First-principles data

Al<sub>2</sub>O<sub>3</sub> with a crystalline CuRu metal gate, with 7 interfacial O atoms per nm²
functional: r²SCAN with HSE06 band edges
remark: a learned potential made the glass; doubtful
hole barrier: 2.171 eV